Simulation summary

Calculations on Fe8GaP4 (space group I4/m) with PBEsol+DMFT yield a largest paramagnetic-state d-shell local moment at long times of 1.071 Bohr magnetons, a largest instantaneous d-shell moment m_inst of 2.054 Bohr magnetons and a ratio of the quasiparticle effective mass to the band mass of 2.049.